Computed values

Task: estimate the PBE+D3(BJ) result for a (10-10) slab of wurtzite ZnO [P6₃mc] (5.6 Å thick).
Answer: electron affinity χ 4.54 eV
As measured, it has an electron affinity of 4.6 eV (single crystal, (10-10) face, sputtered and annealed, extrapolated to time zero after annealing, ARUPS).

Q: What does GGA-PBEsol give for a (010) slab of alumotantite (AlTaO₄) (17.1 Å thick)?
A: The electron affinity χ is 3.83 eV.

Task: estimate the GGA-PBEsol result for a (11-20) slab of In₃PAsSb [P3m1] (6.5 Å thick).
Answer: electron affinity χ 4.55 eV

Q: What does GGA-PBE give for a (001) slab of rutile SnO₂ [P4₂/mnm] (4.9 Å thick)?
A: The electron affinity χ is 5.81 eV.
In experiments on SnO2 (P42/mnm), the electron affinity is 5 eV.